Computed values

With DD-PBE0 on HSE06 geometries, we obtain for In on Si's site next to a vacancy of Si in diamond cubic Si (space group Fd-3m) (charge -2, spin 1/2, about C2h symmetry, nucleus: Si with 4 Si at 2.35 to 2.36 Å, 3.92 Å from the atom with the most spin, mean of 4 alike) (remark: rough, as it's sensitive to the k-mesh; the isotropic part lacks core polarization) an isotropic ²⁹Si hyperfine coupling a of -6.72 MHz and an axial ²⁹Si hyperfine coupling b (A∥ = a + 2b) of -2.02 MHz.